PBE+D3(BJ) run on Ge2P2Te, sheet, two layers, turned 180°, P over a deeper P finished: cell parameter a = 3.596 angstrom, average nearest-neighbour interatomic distance = 2.426 angstrom, out-of-plane distance between the outermost atoms = 18.10 angstrom, center-to-center interlayer distance = 10.36 angstrom
rev-vdW-DF2 run on CoI2, sheet, two layers, parallel, I over a deeper I finished: cell parameter a = 3.837 angstrom, average nearest-neighbour interatomic distance = 2.649 angstrom, out-of-plane distance between the outermost atoms = 9.195 angstrom, center-to-center interlayer distance = 6.285 angstrom
PBEsol run on ordered NbAs0.5P0.5 (Imm2) finished: cell parameter a = 3.354 angstrom, lattice parameter b = 3.403 angstrom, c = 11.45 angstrom, crystal density = 7.415 g/cm³, average nearest-neighbour interatomic distance = 2.541 angstrom, Nb–neighbour distance averaged over the 6 closest atoms = 2.565 angstrom
PBE+D3(BJ) run on In2Te3, sheet, two layers, turned 180°, Te over Te finished: cell parameter a = 4.192 angstrom, average nearest-neighbour interatomic distance = 2.922 angstrom, out-of-plane distance between the outermost atoms = 17.95 angstrom, center-to-center interlayer distance = 10.90 angstrom
PBE+D3(BJ) run on InGaSSe, sheet, two layers, turned 180°, S over Ga finished: cell parameter a = 3.818 angstrom, average nearest-neighbour interatomic distance = 2.507 angstrom, out-of-plane distance between the outermost atoms = 13.08 angstrom, center-to-center interlayer distance = 8.067 angstrom
PBE+D3(BJ) run on BiSbTe3, sheet, two layers, parallel, Te over a deeper Te finished: cell parameter a = 4.308 angstrom, average nearest-neighbour interatomic distance = 3.057 angstrom, out-of-plane distance between the outermost atoms = 17.51 angstrom, center-to-center interlayer distance = 10.05 angstrom
PBE run on Cu2TlInSe4 (I-4) finished: cell parameter a = 5.910 angstrom, c = 11.93 angstrom, crystal density = 6.075 g/cm³, average nearest-neighbour interatomic distance = 2.508 angstrom, Se–neighbour distance averaged over the 4 closest atoms = 2.574 angstrom
PBEsol run on PtPdSe4 (P2/m) finished: cell parameter a = 4.778 angstrom, lattice parameter b = 3.758 angstrom, c = 6.518 angstrom, crystal density = 8.759 g/cm³, average nearest-neighbour interatomic distance = 2.506 angstrom, β angle of the conventional unit cell = 90.25 deg